Calculated properties

r²SCAN predicts that BaRh$_2$Si$_2$ (space group Fddd) has a formation energy of -0.90 eV per atom.

r²SCAN predicts that PuB$_{12}$ (space group Fm-3m) has a bulk over shear modulus of 0.99, a longitudinal sound speed of 9.40 km/s, a transverse sound speed of 6.16 km/s, a mean sound speed of 6.75 km/s, a Debye temperature of 1003 K and a minimum lattice thermal conductivity of 3.0 W/(m K).

r²SCAN gives LiTiSn(PO4)3 (space group R3c) a field gradient Vzz (Li) of 0.016 ×10²¹ V/m², a field gradient's asymmetry (Li) of 0.00, a quadrupole coupling size (Li) of 0.016 MHz, a highest NQR line (Li) of 0.008 MHz, a field gradient Vzz (Ti) of -0.43 ×10²¹ V/m² and a field gradient's asymmetry (Ti) of 0.00.

r2SCAN+rVV10 gives Sn$_4$Se$_3$S$_2$ (space group C2/m) a plasma frequency of 2.62 eV, a rms Fermi velocity of 4.52 ×10⁵ m/s, a resistivity times mean free path of 34.7 ×10⁻¹⁶ Ω m², a lowest plasma frequency of 2.19 eV, a highest plasma frequency of 2.95 eV and a resistivity times mean free path along best axis of 29.1 ×10⁻¹⁶ Ω m².

r2SCAN+rVV10 predicts that In3SnS6 (space group P21/m) has a formation energy of -0.62 eV per atom.

r²SCAN predicts that Pd3CuBe2 (space group P4/mmm) has an interband ε2 (3 eV) of 11 and an interband ε2 (5 eV) of 4.9.

r²SCAN gives Ni$_2$Au$_8$Zn (space group C2/m) a magnetic moment of 0.00 μB per atom.

r2SCAN+rVV10 gives C$_6$H$_{15}$ClN$_2$O (space group P2$_1$) an electron density of states mass of 7.7 m_e, an effective density of conduction states at 300 K of 5.4e+20 per cm³, a distance to the next conduction band of 0.19 eV, a hole mass of 21 m_e, a hole density of states mass of 12 m_e and an effective density of valence states at 300 K of 1e+21 per cm³.

r²SCAN gives Sr$_2$Rh$_3$CuGa$_4$ (space group P-4m2) a resistivity times mean free path along worst axis of 27.0 ×10⁻¹⁶ Ω m².

r²SCAN gives VCrRuGe (space group F-43m) an interband ε2 (3 eV) of 29 and an interband ε2 (5 eV) of 11.

r²SCAN predicts that ScTiAg (space group P4/nmm) has a plasma frequency of 2.61 eV, a rms Fermi velocity of 2.56 ×10⁵ m/s, a resistivity times mean free path of 20.7 ×10⁻¹⁶ Ω m², a lowest plasma frequency of 2.57 eV, a highest plasma frequency of 2.62 eV and a resistivity times mean free path along best axis of 19.4 ×10⁻¹⁶ Ω m².

r²SCAN gives Ta2NbAu (space group Cmmm) a calculated band gap of 0.00 eV.